Ni2AuSn4 in R-3m, (10-10) top surface, current along [-12-10], single crystal with fully diffuse surfaces
functional: r2SCAN + a Boltzmann size-effect model
remark: not checked against measurements; its bulk resistivity comes from a calculation that missed its lab check
film resistivity ρ at t = 5 nm, T = 295 K: 20.0 μΩ·cm
film resistivity ρ at t = 10 nm, T = 295 K: 14.1 μΩ·cm
film resistivity ρ at t = 20 nm, T = 295 K: 10.9 μΩ·cm